First-principles data

transition-state theory on CCSD(T)//PBE0-D3(BJ) gives the gas-phase reaction TaCl5 + HF → TaFCl4 + HCl (remark: not checked against measurements; the reactants first form a complex; the barrier from the reactants' complex may be much higher) a log10 of the rate per molecule in s⁻¹ under 100 Pa of the co-reactant (200 °C) of 2.8, a log10 of the rate per molecule in s⁻¹ under 100 Pa of the co-reactant (300 °C) of 2.9 and a log10 of the rate per molecule in s⁻¹ under 100 Pa of the co-reactant (400 °C) of 2.9.
PBEsol ΔSCF on r2SCAN+rVV10 geometries predicts that an O atom (in C2H5O; bonded to C, and to Si of the surface) of reacted MeCHO (turned into C2H5O (with H from the slab, on Si)) on Si₀.₅Ge₀.₅(100)-(2×1):H with one H per dimer atom (adsorbate coverage of 0.82 per nm²) (remark: one random arrangement of the alloy; other products may be lower) has a core-level O 1s binding energy (from the vacuum level of the adsorbate-free surface, calibrated to one measured line) of 536.28 eV.
r2SCAN+rVV10 gives a t-Hf₀.₅Zr₀.₅O₂ (110) slab in vacuum (P42/nmc, 2 cation layers) (bare surfaces, symmetry constraints applied, alternating planes of hafnium and zirconium, indices for lattice parameters 3.6, 3.6 and 5.2 Å) (remark: not checked against measurements; keeps its phase only while its symmetry is held; the k-mesh can miss a band edge) an electron affinity (from the bulk band edge, mean of both faces) of 3.93 eV.
r2SCAN ΔSCF on r2SCAN+rVV10 geometries predicts that an S atom (in C2H5S; bonded to C, and to 3 Mo of the surface) of the adsorbed product of the step EtSH → SEt* + H* (EtSH dissociates at a bond to H) on adsorbate-free Mo (110) facet (adsorbate coverage of 0.89 per nm²) (remark: not checked against measurements; the product may have lower forms) has a core-level S 2p3/2 binding-energy shift (relative to S bonded to H and C in gaseous EtSH, after adding the adsorbate-free surface's work function) of -1.78 eV, an initial-state part of the S 2p3/2 shift (relative to S bonded to H and C in gaseous EtSH, after adding the adsorbate-free surface's work function) of 1.90 eV and a final-state (screening) part of the S 2p3/2 shift (relative to S bonded to H and C in gaseous EtSH, after adding the adsorbate-free surface's work function) of -3.68 eV.